Simulation summary

PBEsol ΔSCF on r²SCAN+rVV10 geometries gives a surface W atom (bonded to H and 10 W, and to C of the adsorbate; level with the adsorbate-free surface's top heavy atom; one of 2 alike) beside the adsorbed product of the step NMe2* → MeN=CH2* + H* (earlier: NMe2 is adsorbed alone) on bare W(110) (coverage 0.88 per nm²) (remark: its lab check passed, but had no case like this; the product may have lower forms) a W 4f7/2 core-level binding energy (CLBE, Fermi-level reference, aligned to one measured peak) of 31.27 eV and a W 4f7/2 CLS relative to the substrate component of -0.12 eV.

r²SCAN ΔSCF on r²SCAN+rVV10 geometries gives a W atom (in F5W; bonded to 5 F, and to N of the surface) of the adsorbed product of the step WF6 → WF5* + F* on pristine TiN (100) facet (adsorbed at a surface density of 0.86 × 10¹⁴ per cm²) (remark: its lab check passed, but had no case like this; the program warned about the relaxation's electronic state; its calibration, in a metal, may not carry over; the product may have lower forms; about the mean of a spin-split line; less sure for a transition metal in a compound) a W 4f7/2 core-level binding energy (CLBE, Fermi-level reference, aligned to one measured peak) of 32.85 eV.